First-principles data

PBEsol on HSE06 geometries run on baddeleyite (zirconium oxide), yttrium–silicon complex (YZr–SiZr), charge 0, spin 1/2, about C1 symmetry, nucleus: Zr with 7 O at 2.05 to 2.31 Å, 2.12 Å from the atom with the most spin (remark: a lower, rearranged state exists; the isotropic part lacks core polarization) finished: axial hyperfine parameter b of ⁹¹Zr (defined by A∥ = a + 2b) = -1.88 MHz